[MACE-MPA-0 (machine-learned potential)] monoclinic Sr2Cu2HfSe5 (space group C2/m) (remark: without LO-TO splitting): highest zone-center phonon = 187 cm-1
[Stillinger-Weber (force field)] Cd2Zn2S3Se (space group R3m): bulk modulus = 71 GPa
[HSE06 hybrid DFT] tetragonal Ta2ZnAl (space group I4/mmm): density of states within about 0.2 eV of the Fermi level = 0.396 states/eV per atom
[PBEsol+DMFT] orthorhombic HfNb2WN4 (space group Pmm2): largest lasting moment of a d shell in the paramagnet = 0.071 μB, largest instantaneous moment of a d shell = 1.569 μB, mass enhancement of the quasiparticles = 1.048
[GGA-PBEsol] cubic Fe3Ge (space group Pm-3n): lowest optical phonon at the zone centre (negative if imaginary) = 114.5 cm⁻¹
[HSE06 hybrid DFT] monoclinic Ca3NbO4 (space group P2/c), constrained to the Ca3VO4 lattice: density of states within about 0.4 eV of the Fermi level = 0.118 states/eV per atom
[MACE-MPA-0 (machine-learned potential)] orthorhombic Ba2AuO3 (space group Immm): shear modulus (Hill average) = 31.20 GPa, Young's modulus (Hill average) = 81.44 GPa, Poisson's ratio (Hill average) = 0.305, longitudinal speed of sound in a polycrystal = 3.835 km/s, transverse speed of sound in a polycrystal = 2.031 km/s, elastic Debye temperature = 253.2 K
[GGA-PBEsol] orthorhombic Cs2Ni2CoS4 (space group Fmmm): volume = 23.5 Å³/atom